| Crystal | System | Functional | Effective coordination of O atoms | Mean interatomic distance from O to its bonded neighbors [angstrom] |
|---|---|---|---|---|
| antipolar orthorhombic (Pbca) Hf0.75Zr0.25O2 with Y on 12.5% of the cation sites and compensating vacancies on 3.12% of the O sites | stress-free, one quasi-random Hf21Zr7Y4O62 cell | r2SCAN+rVV10 | 3.4 | 2.141 |
| Na-doped wurtzite Zn$_{0.67}$Mg$_{0.33}$O with 8.33% cation substitution and compensating O vacancies on 4.17% of O sites | stress-free, one quasi-random Zn28Mg16Na4O46 cell | r2SCAN+rVV10 | 3.9 | 1.971 |